DFT results

Hf2S [P63/mmc], Sb substituting for Hf, 1 in 16 | LDA (remark: doubtful: it includes the strain energy of another functional's geometry) | substitution energy 1.42 eV